Computed values

We ran r²SCAN on MgCdSSe (P3m1) (-0.5% biaxial strain in the (0001) plane) and found that its V/N is 26 Å3/atom.

When PdNiSn4 (P4/mmm) is calculated with WC, the V/N is 21 Å3/atom.